When Ge1 O7 Si1 Y2 (space group Cm) is calculated with SevenNet-0+D3(BJ) (machine-learned potential), the atomic volume is 13.8 A^3/atom.